1. Er1 Mn2 Si2 (I4/mmm): DFT (r2SCAN) imaginary part of the interband dielectric function at 3 eV 13, imaginary part of the interband dielectric function at 5 eV 8.0
2. Cr3 Fe1 Li4 O8 (C2/m): r²SCAN+U average atomic basin volume of lithium from Bader analysis 2.9 Å3, average atomic basin volume of iron from Bader analysis 7.4 Å3, average atomic basin volume of chromium from Bader analysis 7.5 Å3, average atomic basin volume of oxygen from Bader analysis 12.5 Å3
3. Pd4 Sn12 Y1 (Im3̄): DFT (r2SCAN) DOS at the Fermi level (SOC included) 0.43 per eV per atom
4. Pd1 Rh4 Ta5 (P4/mmm): DFT (r2SCAN) formation energy per atom -0.46 eV/atom
5. Cu2 Er1 O2 S2 Y1 (P4mm): DFT (r2SCAN) formation energy per atom -2.26 eV/atom
6. NbV2Mo (Pmma): DFT (r2SCAN) imaginary part of the interband dielectric function at 3 eV 22, imaginary part of the interband dielectric function at 5 eV 12
7. Ag1 C2 O6 Tl1 (R3̄): DFT (r2SCAN) electron DOS effective mass 1.0 m₀, effective conduction band density of states (300 K) 2.5e+19 per cm³, gap to the next-higher conduction band 2.59 eV, effective mass of a hole (m*h) 6.3 m₀, density of states effective mass of holes 13 m₀, effective density of states in the valence band at room temperature 1.2e+21 per cm³
8. Mo1 P2 Ti1 (P3̄m1): DFT (r2SCAN) Fermi-level density of states 0.45 per eV per atom